Calculations on SnPb2TeO4Br2 (Amm2) (+1.2% biaxial strain in the (100) plane) with r2SCANh yield a calculated minimum direct band gap of 2.530 eV. Calculations on CTe2 (Pbcn) (at 1.5 GPa) with TASK yield a calculated minimum direct band gap of 0.992 eV. Calculations on C6H4F4I2N2 (P-1) with r2SCAN+rVV10 yield a calculated minimum direct band gap of 3.466 eV. Calculations on Hf1 S6 Sn1 Zr1 (R3̄) (on the lattice of HfTiSnS6) with hybrid DFT (HSE06) yield a calculated minimum direct band gap of 1.938 eV.